Computed values

a-InGaZnO₄ (low density, 4.75 g/cc), In atom (bonded to 5 O at 2.03 to 2.20 Å), quenched, defect-free, sample ID 7 by r²SCAN with semicore states (remark: such values missed their lab check, which had only other elements; a learned potential made the glass) -> C_Q (e²qQ/h) of ¹¹⁵In 173 MHz